Calculated properties

## Pb$_{2}$TiNbO$_{6}$ (P4/mmm, No. 123), ε$_{biax}$ = +2% in the (001) plane, all other strains zero
HSE results
lowest optical phonon at the zone centre (negative if imaginary): -69.88 cm⁻¹

## B19 VPt, uniaxially strained by +0.8% along [010]
GGA-PBEsol results
lowest optical phonon at the zone centre (negative if imaginary): 93.96 cm⁻¹

## Ag2SSc2SeTe2 (P1), in the Ag2In2SeSTe2 lattice
SevenNet-0 (machine-learned potential) results
lowest optical phonon at the zone centre (negative if imaginary): 28.18 cm⁻¹

## SnPt$_{2}$S$_{2}$Se$_{4}$ (C2/m, No. 12)
rVV10 results
lowest optical phonon at the zone centre (negative if imaginary): 69.07 cm⁻¹

## Ga$_{4}$N$_{3}$As (P3m1, No. 156), uniaxially strained by +1.5% along [1$\bar{1}$00]
PET-MAD-S 1.6 (machine-learned potential) results
lowest optical phonon at the zone centre (negative if imaginary): 66.24 cm⁻¹

## La2Rh4NiPdB2 (I4/mmm), -1.5% uniaxial strain along [001]
r²SCAN results
lowest optical phonon at the zone centre (negative if imaginary): 42.00 cm⁻¹

## MoNbAl$_{2}$ (P4/mmm, No. 123)
PET-OMAD-S (machine-learned potential) results
lowest optical phonon at the zone centre (negative if imaginary): 192.0 cm⁻¹

## La6MoO12 (R-3), at 8 GPa
GGA-PBEsol results
lowest optical phonon at the zone centre (negative if imaginary): 89.82 cm⁻¹
mean electronic relative permittivity: 5.163
long-wavelength refractive index (mean over directions): 2.272
birefringence (extraordinary less ordinary index): -0.082

## AlSiTe$_{3}$ (C2/m, No. 12), ε$_{biax}$ = +1.5% in the (001) plane, all other strains zero
rVV10 results
lowest optical phonon at the zone centre (negative if imaginary): 57.95 cm⁻¹

## Cu$_{2}$GaAlTe$_{4}$ (I$\bar{4}$, No. 82)
PET-OMAD-S+D3(BJ) (machine-learned potential) results
lowest optical phonon at the zone centre (negative if imaginary): 44.28 cm⁻¹

## BaRhCl$_{6}$ (R$\bar{3}$m, No. 166)
GGA-PBEsol results
lowest optical phonon at the zone centre (negative if imaginary): -41.15 cm⁻¹

## SnTe (R-3m), +1.5% biaxial strain in the (0001) plane, other dimensions held
r2SCAN+rVV10 results
lowest optical phonon at the zone centre (negative if imaginary): 48.64 cm⁻¹

## platinum(II) sulfate (I$\bar{4}$, No. 82)
PET-MAD-S 1.6 (machine-learned potential) results
lowest optical phonon at the zone centre (negative if imaginary): 166.0 cm⁻¹
mean lattice thermal conductivity at 300 K: 20.82 W/(m K)
lattice thermal conductivity across the c axis at 300 K: 28.25 W/(m K)
lattice thermal conductivity along the c axis at 300 K: 5.967 W/(m K)
mean lattice thermal conductivity at 300 K with a single isotope of each element: 20.95 W/(m K)

## Pt3SSe4Te (P3m1), under biaxial strain of +2% in the (0001) plane
rVV10 results
lowest optical phonon at the zone centre (negative if imaginary): 30.42 cm⁻¹

## V4FeW3 (Im-3m), +5.4% shear strain between [110] and [001]
GGA-PBEsol results
lowest optical phonon at the zone centre (negative if imaginary): 136.1 cm⁻¹

## MgTiGa$_{6}$ (P4/mmm, No. 123)
GGA-PBEsol results
lowest optical phonon at the zone centre (negative if imaginary): 78.96 cm⁻¹
resistivity from phonons at 300 K (in the basal plane): 22.54 μΩ cm
resistivity from phonons at 300 K (along c): 18.99 μΩ cm
electron-phonon coupling constant λ: 0.612
electrons' mean free path at 300 K: 5.734 nm

## MoPtAl$_{2}$ (P4/mmm, No. 123)
HISS results
remark: doubtful: differences from other cells or methods may come from unequal k-meshes, smearings or other settings
lowest optical phonon at the zone centre (negative if imaginary): 109.0 cm⁻¹

## CoNiCu (Imm2, No. 44)
GGA-PBEsol results
lowest optical phonon at the zone centre (negative if imaginary): 173.6 cm⁻¹

## SrHfO3 (Cmcm), +1.5% biaxial strain in the (010) plane
r²SCAN results
lowest optical phonon at the zone centre (negative if imaginary): -85.29 cm⁻¹
mean electronic relative permittivity: 4.075
long-wavelength refractive index (mean over directions): 2.019

## SbO2At (Cmcm), +2% biaxial strain in the (001) plane
r2SCAN+D3(BJ) results
lowest optical phonon at the zone centre (negative if imaginary): -36.50 cm⁻¹

## CuC2N3 (Cmcm), +1% biaxial strain in the (010) plane
rVV10 results
lowest optical phonon at the zone centre (negative if imaginary): 12.28 cm⁻¹

## CoAlF6 (R-3)
GGA-PBEsol results
lowest optical phonon at the zone centre (negative if imaginary): 109.7 cm⁻¹

## A7 elemental antimony, ε$_{biax}$ = +3% in the (10$\bar{1}$0) plane, all other strains zero
HSE12s results
lowest optical phonon at the zone centre (negative if imaginary): 126.5 cm⁻¹

## AgCuIn$_{2}$Te$_{4}$ (I$\bar{4}$, No. 82), under 2 GPa
r²SCAN results
lowest optical phonon at the zone centre (negative if imaginary): 35.59 cm⁻¹

## Mg2SbN (R-3m)
r²SCAN results
lowest optical phonon at the zone centre (negative if imaginary): 52.53 cm⁻¹

## Hf3TiC2N2 (P-6m2)
GGA-PBEsol results
lowest optical phonon at the zone centre (negative if imaginary): 75.51 cm⁻¹
resistivity from phonons at 300 K (in the basal plane): 45.87 μΩ cm
resistivity from phonons at 300 K (along c): 22.68 μΩ cm
electron-phonon coupling constant λ: 0.441
electrons' mean free path at 300 K: 5.830 nm

## CaMnCr$_{4}$Se$_{8}$ (F$\bar{4}$3m, No. 216), uniaxially strained by +1% along [111]
HSE results
lowest optical phonon at the zone centre (negative if imaginary): 83.14 cm⁻¹

## AgCuIn$_{2}$Se$_{4}$ (I$\bar{4}$, No. 82), under +3% shear between [001] and [100]
r²SCAN results
lowest optical phonon at the zone centre (negative if imaginary): 38.94 cm⁻¹

## Au$_{4}$AgIn (C2/m, No. 12)
GGA-PBEsol results
lowest optical phonon at the zone centre (negative if imaginary): 52.93 cm⁻¹

## Ba$_{3}$PbTa$_{2}$O$_{9}$ (P$\bar{3}$m1, No. 164)
MACE-MPA-0 (machine-learned potential) results
lowest optical phonon at the zone centre (negative if imaginary): -101.1 cm⁻¹

## Cu$_{2}$HgPbS$_{4}$ (I$\bar{4}$2m, No. 121), (001) plane strained biaxially by +2%
PET-OMat-S (machine-learned potential) results
lowest optical phonon at the zone centre (negative if imaginary): 46.78 cm⁻¹

## B19 TiAu, (100) plane strained biaxially by -1%
HSE results
lowest optical phonon at the zone centre (negative if imaginary): 78.18 cm⁻¹